Relaxed structures from a DFT study of interstitial O at the threading mixed (a+c) dislocation in GaN (P63mc)

They can include metastable forms and reference structures, such as a clean host or a free molecule. Learned potentials proposed many of the starting structures, and made any amorphous part.

The defect in the dipole's cell (Ga336N336O, charge -2), relaxed in r2SCAN:
673
Lattice="19.2073 -19.3712 2.4399 18.9034 19.3712 -3.2153 0 0 10.3674" pbc="T T T"
N 13.851 11.934 -2.015
N 17.03 11.956 -1.802
N 23.356 12.02 -1.812
N 20.211 11.986 -1.741
N 15.691 14.778 -1.703
Ga 28.006 7.495 -1.634
N 18.826 14.756 -1.615
N 21.969 14.776 -1.627
Ga 13.736 10.084 -1.449
Ga 26.446 10.193 -1.437
N 20.665 17.546 -1.411
N 17.512 17.553 -1.405
Ga 15.315 7.263 -1.335
Ga 24.889 7.465 -1.281
Ga 16.929 10.094 -1.223
Ga 23.303 10.183 -1.21
Ga 15.425 12.903 -1.216
Ga 24.953 12.938 -1.21
Ga 18.553 7.346 -1.13
Ga 21.747 7.41 -1.114
Ga 20.131 10.138 -1.14
Ga 18.623 12.893 -1.085
Ga 21.801 12.922 -1.085
Ga 23.473 4.694 -0.998
Ga 20.32 4.624 -0.931
Ga 17.259 15.676 -0.934
Ga 20.414 15.681 -0.91
Ga 28.912 1.335 -0.691
Ga 22.292 1.894 -0.667
Ga 25.44 2.03 -0.739
Ga 19.109 18.453 -0.691
Ga 35.349 0.944 -0.632
Ga 32.172 1.058 -0.59
Ga 19.135 1.833 -0.638
N 32.539 4.74 -0.548
Ga 24.208 -0.841 -0.37
Ga 27.251 -0.692 -0.438
N 7.078 4.654 -0.257
Ga 34.111 3.718 -0.212
Ga 12.85 0.543 -0.127
N 10.357 4.581 -0.08
Ga 26.202 -3.638 0.016
Ga 6.736 0.929 0.048
Ga 9.885 0.853 0.036
N 8.862 7.402 -0.012
Ga 3.573 0.935 0.06
Ga 31.021 3.759 0.142
N 29.475 4.815 0.067
N 10.536 10.187 0.199
Ga 16.79 -3.791 0.293
Ga 5.439 3.713 0.277
N 12.125 7.31 0.284
N 27.961 7.493 0.305
Ga 8.652 3.678 0.354
N 13.738 4.396 0.447
Ga 28.046 -6.337 0.462
Ga 7.205 6.486 0.487
N 13.751 10.13 0.522
N 26.402 10.208 0.507
N 31.921 -4.677 0.59
Ga 11.929 3.582 0.584
N 15.338 7.263 0.636
N 12.209 -4.756 0.689
N 26.572 4.674 0.675
Ga 10.424 6.421 0.69
Ga 29.585 6.578 0.714
N 24.881 7.435 0.664
N 16.934 10.109 0.741
N 23.281 10.186 0.739
N 24.904 12.968 0.738
Ga 15.404 -6.581 0.79
Ga 30.242 -3.714 0.762
N 18.565 7.332 0.832
N 21.749 7.393 0.839
N 20.123 10.144 0.816
N 15.405 12.936 0.752
N 17.118 4.504 0.932
N 18.598 12.917 0.873
N 21.767 12.944 0.868
Ga 31.456 -6.479 0.997
N 33.577 -1.759 1.021
N 20.344 4.593 1.027
N 23.496 4.644 0.952
Ga 12.089 9.196 0.956
Ga 28.014 9.28 0.965
N 17.173 15.715 1.027
N 20.354 15.715 1.045
N 30.518 -1.659 1.14
Ga 28.17 3.712 1.126
Ga 13.677 6.286 1.068
N 7.558 -7.353 1.189
N 9.237 -4.645 1.237
Ga 13.852 -4.052 1.152
N 28.764 1.848 1.157
N 25.502 1.885 1.225
Ga 26.502 6.522 1.18
Ga 13.736 12.007 1.223
Ga 12.284 -6.572 1.283
N 35.359 0.985 1.328
N 32.174 1.096 1.347
N 16 1.65 1.347
N 19.156 1.79 1.32
N 22.32 1.852 1.292
Ga 15.299 9.152 1.255
Ga 24.885 9.259 1.28
N 19.056 18.496 1.263
Ga 10.693 -9.222 1.416
Ga 33.336 -3.653 1.427
Ga 16.959 6.393 1.423
Ga 18.527 9.197 1.427
Ga 21.726 9.236 1.437
Ga 16.966 11.969 1.416
Ga 23.357 12.005 1.423
N 6.182 -4.583 1.481
N 11.207 -1.97 1.549
N 27.393 -0.879 1.515
Ga 20.19 6.457 1.536
Ga 23.367 6.496 1.461
Ga 20.182 11.982 1.487
Ga 15.497 14.772 1.524
N 21.066 -0.95 1.64
N 24.229 -0.903 1.588
Ga 15.574 3.523 1.579
Ga 25.117 3.745 1.593
Ga 18.741 14.744 1.611
Ga 21.929 14.758 1.605
Ga 9.175 -6.487 1.735
N 8.069 -1.829 1.677
N 14.762 -1.353 1.693
N 17.892 -1.047 1.708
Ga 18.798 3.658 1.733
Ga 21.985 3.713 1.731
N 34.096 3.765 1.726
Ga 10.841 -3.81 1.823
N 4.915 -1.811 1.765
Ga 35.164 -0.902 1.765
Ga 32.047 -0.805 1.828
N 12.829 0.58 1.803
Ga 17.441 17.528 1.818
Ga 20.617 17.524 1.817
N 23.011 -3.695 1.93
N 19.858 -3.741 2.003
N 26.232 -3.673 2.01
N 9.896 0.899 1.988
N 3.599 0.96 2.016
N 6.76 0.96 2.003
Ga 23.97 0.972 2.003
Ga 27.177 1.02 1.953
N 23.062 -14.713 2.131
Ga 7.784 -3.69 2.118
Ga 17.662 0.84 2.092
Ga 20.802 0.924 2.055
Ga 30.524 1.844 2.111
Ga 33.802 1.897 2.095
N 19.884 -14.723 2.175
N 21.62 -6.481 2.182
N 24.824 -6.458 2.191
N 16.764 -3.876 2.229
Ga 14.652 0.588 2.245
N 5.465 3.739 2.236
N 30.991 3.743 2.16
N 16.746 -14.694 2.324
N 21.618 -11.975 2.266
N 24.822 -11.958 2.277
N 20.083 -9.248 2.341
N 23.266 -9.216 2.276
N 18.469 -6.538 2.346
Ga 4.659 -3.672 2.256
Ga 25.866 -1.789 2.328
Ga 28.983 -1.843 2.265
N 8.68 3.717 2.317
N 18.451 -11.983 2.391
N 26.485 -9.2 2.377
N 28.062 -6.477 2.419
Ga 19.55 -1.873 2.422
Ga 22.712 -1.822 2.359
Ga 12.884 -1.394 2.396
Ga 9.714 -0.989 2.38
N 7.231 6.509 2.448
Ga 19.615 -18.448 2.529
N 29.64 -3.855 2.539
Ga 16.39 -2.029 2.517
Ga 3.365 -0.907 2.501
Ga 6.533 -0.912 2.454
N 11.953 3.61 2.54
N 16.926 -9.264 2.571
Ga 32.59 4.635 2.613
N 29.524 6.566 2.649
Ga 21.465 -15.673 2.723
N 15.306 -11.957 2.664
N 15.339 -6.558 2.728
Ga 21.485 -4.609 2.678
Ga 24.657 -4.568 2.67
Ga 11.563 1.711 2.722
Ga 8.386 1.835 2.737
Ga 2.042 1.858 2.738
Ga 5.213 1.87 2.722
N 10.458 6.446 2.657
Ga 18.312 -15.684 2.808
Ga 18.383 -4.681 2.835
Ga 20.046 -12.918 2.919
Ga 23.215 -12.893 2.862
Ga 21.693 -10.143 2.935
Ga 24.872 -10.111 2.946
N 13.782 -9.238 2.937
Ga 20.089 -7.406 2.933
Ga 23.244 -7.351 2.857
N 31.387 -6.41 2.945
Ga 27.9 -4.589 2.876
N 12.119 9.207 2.928
N 27.966 9.268 2.906
Ga 26.437 -7.329 2.979
N 13.728 -3.772 2.97
Ga 7.095 4.637 2.965
N 13.731 6.303 3.045
Ga 16.903 -12.915 3.108
N 12.183 -11.894 3.063
Ga 18.54 -10.173 3.08
Ga 28.083 -10.104 3.106
N 28.046 3.69 3.127
Ga 10.356 4.547 3.132
N 26.431 6.508 3.121
Ga 16.965 -7.447 3.195
N 12.218 -6.518 3.223
Ga 29.6 4.75 3.218
Ga 8.848 7.409 3.206
N 15.322 9.168 3.223
N 24.853 9.254 3.225
N 13.742 12.065 3.186
Ga 29.677 -7.295 3.292
Ga 15.318 -4.721 3.295
Ga 15.396 -10.167 3.374
N 10.635 -9.194 3.358
N 33.151 -3.587 3.368
N 16.978 6.383 3.387
N 23.322 6.474 3.408
N 18.538 9.199 3.386
N 21.716 9.232 3.388
Ga 10.493 10.228 3.414
N 16.984 11.991 3.381
N 20.194 11.993 3.443
N 23.353 12.013 3.371
Ga 13.774 -12.865 3.45
N 15.528 3.528 3.524
N 25.017 3.708 3.527
N 20.174 6.439 3.49
Ga 12.078 7.31 3.492
Ga 28.021 7.462 3.543
N 15.5 14.833 3.485
Ga 13.84 -7.449 3.615
Ga 31.35 -4.491 3.57
N 18.761 14.769 3.569
N 21.947 14.776 3.558
N 9.112 -6.446 3.678
N 35.108 -0.842 3.72
N 18.751 3.63 3.69
N 21.919 3.677 3.682
Ga 13.765 4.427 3.677
Ga 13.693 10.16 3.726
Ga 26.452 10.179 3.744
Ga 12.257 -10.12 3.771
N 10.742 -3.727 3.758
N 32.072 -0.631 3.754
Ga 15.302 7.29 3.845
N 20.648 17.546 3.772
N 17.474 17.567 3.774
Ga 12.355 -4.722 3.935
N 27.052 1.049 3.884
N 30.316 1.361 3.935
Ga 26.599 4.721 3.876
Ga 24.908 7.438 3.898
N 17.605 0.798 4.041
N 20.729 0.877 4.007
N 23.873 0.933 3.955
Ga 16.912 10.116 3.958
Ga 20.127 10.142 4.042
Ga 23.308 10.173 3.971
Ga 15.37 12.943 3.976
Ga 24.952 12.932 3.972
Ga 10.713 -7.412 4.068
N 7.713 -3.641 4.064
N 28.813 -1.677 4.15
N 33.797 2.036 4.055
Ga 17.077 4.559 4.143
Ga 18.55 7.355 4.052
Ga 21.753 7.405 4.067
Ga 18.6 12.901 4.099
Ga 21.795 12.919 4.098
N 4.598 -3.633 4.207
N 14.609 0.559 4.178
Ga 23.487 4.676 4.182
Ga 17.177 15.695 4.238
N 22.622 -1.874 4.309
N 25.749 -1.799 4.262
Ga 33.453 -1.777 4.263
N 12.826 -1.321 4.331
N 9.652 -0.938 4.339
Ga 28.601 2.083 4.348
Ga 20.321 4.626 4.25
Ga 20.385 15.681 4.269
Ga 7.585 -7.372 4.43
N 19.479 -1.93 4.374
N 6.473 -0.866 4.41
Ga 25.42 1.968 4.425
N 19.636 -18.418 4.487
Ga 9.264 -4.681 4.481
N 16.378 -2.109 4.466
N 3.31 -0.866 4.455
Ga 30.295 -0.582 4.533
Ga 35.322 0.947 4.548
Ga 19.128 1.835 4.545
Ga 22.279 1.892 4.517
Ga 19.092 18.453 4.49
N 21.413 -4.658 4.625
N 24.584 -4.613 4.604
Ga 32.181 1.177 4.599
Ga 15.979 1.725 4.57
N 32.562 4.802 4.575
N 21.485 -15.649 4.678
Ga 6.169 -4.607 4.718
Ga 27.234 -0.707 4.743
N 11.499 1.792 4.68
N 1.995 1.898 4.692
N 5.17 1.909 4.678
N 8.346 1.882 4.694
N 18.321 -15.655 4.759
N 23.231 -12.873 4.819
N 23.224 -7.371 4.814
N 18.298 -4.741 4.777
N 27.855 -4.506 4.811
Ga 11.153 -2.064 4.782
Ga 24.167 -0.85 4.829
N 20.045 -12.902 4.87
N 21.684 -10.142 4.887
N 24.892 -10.094 4.907
N 20.043 -7.43 4.881
Ga 8.035 -1.868 4.903
Ga 14.734 -1.273 4.931
Ga 17.871 -0.986 4.93
Ga 21.033 -0.911 4.868
N 7.078 4.664 4.929
N 18.51 -10.174 5.026
N 26.472 -7.294 4.952
Ga 4.879 -1.837 4.994
Ga 34.111 3.756 4.969
N 16.885 -12.898 5.052
N 28.113 -10.089 5.074
N 16.899 -7.476 5.138
Ga 12.848 0.544 5.057
N 10.355 4.588 5.104
Ga 18.079 -17.521 5.233
N 15.199 -4.813 5.23
Ga 19.845 -3.703 5.235
Ga 22.983 -3.661 5.167
Ga 26.139 -3.582 5.223
Ga 3.568 0.935 5.244
Ga 6.733 0.93 5.232
Ga 9.882 0.854 5.22
N 29.439 4.895 5.164
N 8.866 7.427 5.175
N 15.351 -10.173 5.316
N 29.713 -7.262 5.266
Ga 19.927 -14.756 5.409
Ga 23.096 -14.733 5.361
N 13.735 -12.867 5.388
Ga 21.623 -6.448 5.416
Ga 24.807 -6.386 5.433
Ga 29.355 -3.305 5.383
N 10.562 10.224 5.389
Ga 21.649 -11.98 5.498
Ga 24.838 -11.946 5.505
Ga 23.277 -9.191 5.506
Ga 16.787 -3.795 5.476
Ga 5.439 3.717 5.461
Ga 8.651 3.682 5.537
N 12.126 7.318 5.466
N 27.934 7.53 5.481
Ga 16.799 -14.752 5.56
Ga 18.498 -12.005 5.626
Ga 20.111 -9.239 5.576
Ga 26.488 -9.135 5.608
N 13.768 -7.477 5.555
Ga 18.493 -6.51 5.585
N 31.236 -4.341 5.551
Ga 31.103 4.271 5.574
N 13.733 4.4 5.628
N 12.201 -10.131 5.711
Ga 28.05 -6.252 5.687
Ga 7.211 6.5 5.671
N 13.758 10.139 5.693
N 26.393 10.223 5.687
Ga 16.974 -9.279 5.808
Ga 11.926 3.585 5.767
N 26.506 4.763 5.797
N 15.335 7.266 5.814
N 24.857 7.465 5.84
Ga 15.367 -12.001 5.889
N 12.206 -4.764 5.872
Ga 10.425 6.429 5.872
Ga 29.556 6.661 5.907
N 16.938 10.108 5.921
N 23.272 10.196 5.919
N 15.442 12.942 5.942
N 24.903 12.974 5.92
N 10.649 -7.424 6.007
Ga 15.399 -6.589 5.973
N 18.56 7.334 6.013
N 21.736 7.404 6.019
N 20.121 10.146 5.997
Ga 31.289 -6.257 6.09
N 17.112 4.505 6.112
N 23.467 4.677 6.128
Ga 12.1 9.201 6.139
N 18.611 12.917 6.057
N 21.77 12.947 6.05
Ga 13.84 -9.276 6.177
N 33.493 -1.665 6.218
N 20.331 4.601 6.208
Ga 13.676 6.287 6.25
Ga 28.005 9.309 6.154
N 17.236 15.726 6.193
N 20.376 15.719 6.223
Ga 12.253 -11.942 6.303
Ga 13.849 -4.061 6.334
N 30.41 -1.108 6.307
N 28.739 2.091 6.302
N 7.559 -7.365 6.372
N 9.234 -4.65 6.42
N 25.452 1.991 6.375
Ga 28.119 3.937 6.376
Ga 26.47 6.573 6.375
Ga 15.306 9.15 6.433
Ga 13.777 11.998 6.381
N 19.076 18.499 6.444
Ga 12.281 -6.58 6.466
Ga 33.09 -3.542 6.537
N 35.337 1.013 6.508
N 15.995 1.652 6.53
N 19.145 1.795 6.503
N 22.296 1.88 6.472
Ga 24.875 9.279 6.464
Ga 10.692 -9.235 6.597
N 27.179 -0.566 6.647
N 32.148 1.307 6.553
Ga 16.956 6.394 6.605
Ga 23.351 6.519 6.643
Ga 18.529 9.195 6.609
Ga 21.722 9.243 6.62
Ga 16.989 11.96 6.602
Ga 23.357 12.011 6.606
N 6.175 -4.588 6.665
N 11.205 -1.974 6.732
Ga 20.184 6.462 6.718
Ga 20.19 11.981 6.671
Ga 15.605 14.774 6.697
N 21.035 -0.938 6.822
N 24.148 -0.823 6.772
Ga 15.573 3.524 6.763
Ga 25.093 3.821 6.772
Ga 18.778 14.743 6.792
Ga 21.942 14.76 6.788
Ga 9.173 -6.493 6.917
N 4.908 -1.814 6.948
N 8.065 -1.833 6.86
N 14.757 -1.352 6.876
N 17.879 -1.043 6.891
Ga 35.136 -0.877 6.943
Ga 18.792 3.662 6.915
Ga 21.97 3.731 6.915
N 34.096 3.83 6.912
Ga 10.839 -3.814 7.005
Ga 32.023 -0.624 7.023
N 12.825 0.576 6.987
Ga 17.476 17.527 7.004
Ga 20.631 17.524 7
N 22.932 -3.679 7.113
N 25.965 -3.494 7.076
O 28.631 -3.053 7.072
N 18.032 -17.469 7.188
N 19.828 -3.738 7.184
N 9.894 0.895 7.171
Ga 20.792 0.933 7.237
N 3.595 0.958 7.199
N 6.757 0.957 7.186
Ga 23.953 1.03 7.188
Ga 27.132 1.277 7.167
N 23.065 -14.704 7.317
Ga 7.78 -3.694 7.301
Ga 28.849 -1.183 7.305
Ga 17.657 0.842 7.276
Ga 33.818 1.971 7.307
Ga 30.525 2.148 7.336
N 19.884 -14.721 7.359
N 21.626 -11.968 7.45
N 21.624 -6.478 7.369
N 24.845 -6.407 7.391
N 16.752 -3.876 7.412
Ga 4.649 -3.675 7.438
Ga 14.649 0.587 7.428
N 5.464 3.736 7.419
N 30.998 4.023 7.389
N 16.749 -14.683 7.507
N 24.836 -11.928 7.465
N 20.09 -9.247 7.524
N 23.279 -9.198 7.46
N 18.472 -6.536 7.529
Ga 22.685 -1.806 7.534
Ga 25.809 -1.692 7.47
N 8.679 3.713 7.5
N 18.46 -11.977 7.572
N 26.528 -9.11 7.569
Ga 19.535 -1.87 7.604
Ga 12.884 -1.4 7.58
Ga 9.713 -0.992 7.562
Ga 6.529 -0.915 7.637
N 7.233 6.506 7.632
Ga 19.602 -18.448 7.713
N 28.234 -6.237 7.665
Ga 16.384 -2.028 7.7
Ga 3.357 -0.91 7.683
N 11.952 3.604 7.722
N 15.332 -11.93 7.833
N 16.935 -9.256 7.751
Ga 24.63 -4.5 7.845
N 10.46 6.438 7.839
N 29.518 6.641 7.838
Ga 21.465 -15.67 7.906
N 15.34 -6.555 7.912
Ga 21.451 -4.606 7.861
Ga 11.561 1.707 7.905
Ga 8.384 1.832 7.92
Ga 2.038 1.856 7.92
Ga 5.21 1.867 7.905
Ga 32.663 4.727 7.901
Ga 18.311 -15.682 7.991
Ga 23.226 -12.879 8.045
Ga 23.268 -7.331 8.038
Ga 18.369 -4.68 8.019
Ga 20.053 -12.914 8.102
Ga 21.706 -10.134 8.117
Ga 24.904 -10.063 8.125
N 13.786 -9.232 8.118
Ga 20.094 -7.405 8.116
N 31.475 -6.31 8.083
Ga 7.095 4.634 8.148
N 12.136 9.182 8.112
N 27.96 9.298 8.091
N 12.187 -11.875 8.248
Ga 26.534 -7.18 8.154
N 13.723 -3.77 8.15
N 27.978 3.899 8.228
N 13.736 6.29 8.228
Ga 16.917 -12.903 8.289
Ga 18.547 -10.168 8.262
Ga 28.099 -10.067 8.291
Ga 10.356 4.541 8.315
N 26.401 6.566 8.316
Ga 16.969 -7.441 8.378
N 12.218 -6.515 8.406
Ga 28.538 -4.324 8.423
Ga 8.852 7.402 8.387
N 15.356 9.121 8.403
N 24.843 9.277 8.41
N 10.632 -9.184 8.539
Ga 29.775 -7.248 8.474
Ga 15.312 -4.717 8.48
N 33.313 -3.557 8.502
Ga 29.523 4.839 8.502
Ga 13.82 -12.782 8.632
Ga 15.41 -10.143 8.557
N 16.988 6.367 8.57
N 23.31 6.492 8.592
N 18.551 9.185 8.569
N 21.717 9.235 8.572
Ga 10.509 10.207 8.594
N 15.532 3.522 8.71
N 25.001 3.762 8.717
N 20.175 6.436 8.674
Ga 12.081 7.293 8.676
Ga 13.841 -7.442 8.798
N 9.111 -6.442 8.861
N 10.741 -3.726 8.941
N 35.156 -0.832 8.895
N 18.754 3.626 8.874
N 21.916 3.683 8.868
Ga 13.768 4.418 8.863
Ga 12.26 -10.096 8.956
Ga 31.731 -4.548 8.998
N 32.072 -0.685 8.951
Ga 12.354 -4.719 9.119
N 28.98 -0.578 9.11
N 23.902 0.963 9.148
N 27.038 1.18 9.109
Ga 26.584 4.766 9.086
N 7.715 -3.64 9.246
N 30.195 -3.475 9.195
N 17.61 0.799 9.226
N 20.74 0.882 9.191
Ga 10.713 -7.404 9.253
N 33.811 1.987 9.255
N 30.63 2.108 9.314
Ga 17.083 4.55 9.33
N 4.605 -3.63 9.388
Ga 33.542 -1.781 9.43
N 14.612 0.558 9.361
N 22.65 -1.856 9.495
N 25.813 -1.803 9.458
N 12.829 -1.322 9.516
N 9.655 -0.938 9.522
Ga 7.583 -7.362 9.615
N 16.384 -2.106 9.65
N 19.492 -1.924 9.561
Ga 30.471 -1.574 9.59
N 3.319 -0.865 9.637
N 6.477 -0.866 9.592
N 19.627 -18.417 9.669
Ga 9.265 -4.678 9.665
N 21.418 -4.649 9.814
N 24.595 -4.59 9.816
Ga 15.983 1.722 9.754
N 21.484 -15.651 9.86
N 18.322 -15.649 9.941
Ga 6.173 -4.604 9.901
N 11.501 1.79 9.863
N 2.002 1.897 9.874
N 5.173 1.907 9.86
N 8.349 1.879 9.877
N 23.231 -12.876 10
N 23.228 -7.368 9.994
N 18.302 -4.735 9.963
Ga 11.155 -2.063 9.966
Ga 21.05 -0.906 10.05
N 20.049 -12.9 10.053
N 21.687 -10.14 10.069
N 24.89 -10.102 10.083
N 20.047 -7.425 10.064
N 26.474 -7.327 10.105
Ga 8.038 -1.868 10.087
Ga 14.738 -1.272 10.116
Ga 17.879 -0.985 10.114
N 16.893 -12.876 10.235
N 18.516 -10.166 10.209
N 27.836 -4.546 10.158
Ga 4.885 -1.836 10.177
N 28.124 -10.093 10.258
N 16.904 -7.466 10.321
Ga 22.988 -3.649 10.34
Ga 18.075 -17.514 10.416
N 15.201 -4.804 10.415
Ga 19.849 -3.697 10.42
Ga 23.095 -14.735 10.543
N 15.361 -10.15 10.498
N 29.795 -7.27 10.45
Ga 19.931 -14.754 10.592
N 13.759 -12.809 10.572
Ga 21.628 -6.445 10.596
Ga 24.819 -6.397 10.596
Ga 16.816 -14.727 10.746
Ga 21.651 -11.979 10.681
Ga 24.835 -11.953 10.684
Ga 23.28 -9.192 10.686
N 13.772 -7.465 10.737
Ga 18.507 -11.995 10.812
Ga 20.117 -9.234 10.76
Ga 26.482 -9.159 10.776
Ga 18.498 -6.505 10.769
N 12.207 -10.102 10.893
Ga 16.984 -9.266 10.995
Ga 15.389 -11.967 11.091
N 10.65 -7.412 11.191
Ga 13.847 -9.26 11.364
Ga 12.259 -11.909 11.493
N 18.049 -17.468 12.37
